First-principles data

r2SCAN+rVV10 predicts that a freestanding ZrO₂ membrane with (112) faces and 8 cation layers, derived from the tetragonal P42/nmc polymorph (indexed on a 3.6 × 3.6 × 5.2 Å cell, with 1 NH3 taken up on each face per 37 Å² cell) (remark: not checked against measurements; it may have no barrier to the lower form; sensitive to the arrangement of H; only metastable) has a mean cation Bader charge Q_B in cation layer 1 from the higher-vacuum-level side of 2.63 e, a mean cation Bader charge Q_B in cation layer 2 from the higher-vacuum-level side of 2.66 e, a mean cation Bader charge Q_B in cation layer 3 from the higher-vacuum-level side of 2.70 e, a mean cation Bader charge Q_B in cation layer 4 from the higher-vacuum-level side of 2.68 e, a mean cation Bader charge Q_B in cation layer 5 from the higher-vacuum-level side of 2.68 e and a mean cation Bader charge Q_B in cation layer 6 from the higher-vacuum-level side of 2.69 e. r2SCAN+rVV10 predicts that a free-standing (100) film of 6 cation layers cut from antipolar orthorhombic (Pbca) Hf0.5Zr0.5O2 (indexed on a 10.0 × 5.2 × 5.1 Å cell, Hf and Zr in alternate planes, at +3% biaxial strain, bare) (remark: not checked against measurements) has a layer-averaged cation Bader charge (cation layer 1 from the surface, mean of top and bottom) of 2.57 e, a layer-averaged cation Bader charge (cation layer 2 from the surface, mean of top and bottom) of 2.66 e and a layer-averaged cation Bader charge (cation layer 3 from the surface, mean of top and bottom) of 2.67 e.